First-principles data

Pb₄S₇O in No. 1; GAM (remark: doubtful: it includes the strain energy of another functional's geometry); enthalpy of mixing ΔH_mix from the Pbcn end members PbO₂ and PbS₂: -2.629 meV/atom